Simulation summary

fcc Ir(111) / Ti-terminated C49 TiSi2(010) junction, written bottom/top, 12:6 surface unit cells matched, mismatch strain up to 2.1%, each crystal twisted by 14° from the previous one (close-packed rows) by GGA-PBEsol (remark: the same calculation in r2SCAN missed its lab check; an idealized interface) => W_a for TiSi2 over Ir 4.50 J m⁻²